DFT results

cyclo[CCHCHCH(O)CHCH]* → cyclo[CCCHCH(O)CHCH]* + H* on Ru(10-15); rev-vdW-DF2 (remark: this method missed its lab check); intrinsic activation energy of the surface step, from the adsorbed reactant 0.73 eV
breakdown of Al(CH3)Cl already adsorbed on molybdenum (321) into AlCl* and CH3*; rev-vdW-DF2 (remark: this method missed its lab check); intrinsic activation energy of the surface step, from the adsorbed reactant 0.20 eV